Calculated properties

RPA@r2SCAN predicts that MgGeP2O8 [C2/m] has an E_form of -2.39 eV atom⁻¹.